Calculated properties

TiAl3-type Pd3In (I4/mmm) by WC → density of states within about 0.4 eV of the Fermi level 0.553 states/eV per atom
triclinic Al₂Ga₃InAs₂Sb₄ (P1) by HSE (remark: doubtful: it includes the strain energy of another functional's geometry) → energy of mixing from Ga2AlAsSb2 and In2AlAsSb2 in the Cm structure -0.565 meV/atom
tetragonal Al₂Ga₂InP₅ (I4̄m2), Se(P) (next to 2 Ga and 2 In), 10% Se doping by r²SCAN → lattice constant a 3.945 Å, lattice constant c 27.95 Å, mean distance from the doped site to its 4 nearest neighbours 2.613 Å, change in volume per atom 1.591 %
rhombohedral Zr₂Hf₂N₃ (R3m), neutral V(Hf) (3-fold site), vs. pure elements, 28 atoms/cell by PET-OMat-S (machine-learned potential) → formation energy 2.6 eV
tetragonal Ga₂CuTe₄ (I4̄2m), (101) surface plane, 5.2 Å slab by HSE → work function 5.6 eV
orthorhombic TiCdN₂ (Pna2₁) by optB88-vdW (remark: doubtful: it includes the strain energy of another functional's geometry) → formation energy -1.1 eV/atom
orthorhombic Ta₂CuO₆ (Imm2), Co(Cu), 1 in every 4 substituted by r²SCAN → lattice constant a 5.647 Å, lattice constant b 7.438 Å, lattice constant c 5.170 Å, mean distance from the doped site to its 5 nearest neighbours 2.061 Å, change in volume per atom 0.002 %
monoclinic SnVS₄ (P2₁/c) by HSE → density of states within about 0.4 eV of the Fermi level 0.223 states/eV per atom, spin polarisation near the Fermi level 21.03 %, largest spin moment on one atom 1.752 μB